- TlNiGaF6 in #149, neutral interstitial lithium atom (Li_{i}), 27-atom cell: hybrid DFT (HSE06) calculated largest gap near E_F 4.555 eV, calculated gap between the highest occupied and lowest unoccupied levels 0.000 eV, total spin magnetic moment of the cell 5 μ_B, largest atomic spin magnetic moment 1.537 μ_B
- In2Al2AsSb3 in #1, neutral arsenic-on-antimony antisite (As_{Sb}) (next to 3 Al and 1 In), 32-atom cell: r²SCAN+D4 calculated largest gap near E_F 0.575 eV, calculated gap between the highest occupied and lowest unoccupied levels 0.575 eV